We ran Boltzmann equation in r2SCAN on rubidium silver phosphide (Rb3Ag3P2) in #166 and found that its relative coherence contribution to the lattice thermal conductivity at 300 K (BTE, r2SCAN) is 15.18 %, its κL,max/κL,min (r2SCAN, 300 K) is 1.08, its κ_lat along the lowest-conductivity axis (T = 300 K, r²SCAN) is 0.68 W/(m·K), its mean relative phonon linewidth at 300 K (r2SCAN) is 3.7 % and its orientation-averaged phonon thermal conductivity at 300 K from r²SCAN Boltzmann transport calculations is 0.72 W/(m·K).
We ran Boltzmann equation in r2SCAN on alpha-Ga2O3 in R-3c and found that its relative coherence contribution to the lattice thermal conductivity at 300 K (BTE, r2SCAN) is 4.00 %, its highest-to-lowest directional ratio of lattice thermal conductivity κl at 300 K obtained by solving the BTE with r2SCAN force constants is 1.19, its lattice thermal conductivity along the least conductive direction at 300 K (BTE, r2SCAN) is 14.13 W/(m·K), its mean relative phonon linewidth at 300 K (BTE, r2SCAN) is 2.00 % and its lattice thermal conductivity (κxx + κyy + κzz)/3 at 300 K in r2SCAN is 15.0 W/(m·K). Experiment gives Ga2O3 (β, C2/m) a thermal conductivity of 21 W/(m K).